Ca$_{4}$NF$_{5}$ in Immm, at 600 kelvin / r²SCAN / 3rd-order/2nd-order force ratio in percent for thermal displacements with classical statistics: 27 / Γ$_{4ph}$ as a percentage of Γ$_{total}$ for heat-carrying phonons: 20 / percentage of κ$_{lat}$ carried by phonon coherences: 26